DFT-r2SCAN predicts that Mg1 Ni1 O6 Sn2 (R3, #146) (nonmagnetic calculation) has an energy with respect to the ferromagnetically initialized state of 1776 meV per Ni atom.
DFT-HSE06 predicts that Ag2NiGeSe4 (I-4) (spins alternating (110) planes) (remark: doubtful) has an energy with respect to the ferromagnetically initialized state of -2.55 meV per Ni atom.
HISS predicts that K2 Ni1 O4 Pb1 (P2/m, #10) (↑↓↑↓ spin stacking of (010) planes) (remark: doubtful: it includes the strain energy of another functional's geometry) has an energy with respect to the ferromagnetically initialized state of 2.79 meV per Ni atom.
r²SCAN-L gives In1 Ni5 (Cmmm, #65) (↑↓↑↓ spin stacking of (100) planes) (remark: doubtful: it includes the strain energy of another functional's geometry) an energy with respect to the ferromagnetically initialized state of 12.52 meV per Ni atom.
RPA@PBEsol predicts that L12 PtNi3 (nonmagnetic calculation) (remark: doubtful: it includes the strain energy of another functional's geometry) has an energy with respect to the ferromagnetically initialized state of 55.03 meV per Ni atom.
DFT-HSE06 gives CsRbCdNiF6 (F-43m) (no spin) (remark: doubtful: it includes the strain energy of another functional's geometry) an energy with respect to the ferromagnetically initialized state of 3238 meV per Ni atom.
DFT-HSE06 predicts that Ag1 Ni1 (Pmma, #51) (↑↓↑↓ spin stacking of (100) planes) (remark: doubtful: it includes the strain energy of another functional's geometry) has an energy with respect to the ferromagnetically initialized state of 32.51 meV per Ni atom.
AM05 gives Ni5 Sn1 (R32, #155) (↑↓↑↓ spin stacking of (10-10) planes) (remark: doubtful: it includes the strain energy of another functional's geometry) an energy with respect to the ferromagnetically initialized state of 0.15 meV per Ni atom.
LDA (VWN) predicts that Ni1 Pt2 Zn1 (Pmmm, #47) (nonmagnetic calculation) (remark: doubtful: it includes the strain energy of another functional's geometry) has an energy with respect to the ferromagnetically initialized state of -7.19 meV per Ni atom.
BEEF-vdW gives Ni4 Pd1 Pt2 (C2/m, #12) (↑↓↑↓ spin stacking of (010) planes) (remark: doubtful: it includes the strain energy of another functional's geometry) an energy with respect to the ferromagnetically initialized state of 53.67 meV per Ni atom.
DFT-r2SCAN gives Ni3 Pd1 (Imm2, #44) (nonmagnetic calculation) (remark: doubtful: it includes the strain energy of another functional's geometry) an energy with respect to the ferromagnetically initialized state of 133.3 meV per Ni atom.
SCAN+rVV10 predicts that TaNi7 (C2/m) (no spin) (remark: doubtful: it includes the strain energy of another functional's geometry) has an energy with respect to the ferromagnetically initialized state of 20.17 meV per Ni atom.
BEEF-vdW predicts that Ni3Cd (I4/mmm) (no spin) (remark: doubtful: it includes the strain energy of another functional's geometry) has an energy with respect to the ferromagnetically initialized state of 14.58 meV per Ni atom.
DFT-r2SCAN predicts that Ni3 Pt5 (P4/mmm, #123) (↑↓↑↓ spin stacking of (110) planes) (remark: doubtful: it includes the strain energy of another functional's geometry) has an energy with respect to the ferromagnetically initialized state of 75.59 meV per Ni atom.
mBEEF predicts that Au4 Ni3 (I4/mmm, #139) (nonmagnetic calculation) (remark: doubtful: it includes the strain energy of another functional's geometry) has an energy with respect to the ferromagnetically initialized state of 61.30 meV per Ni atom.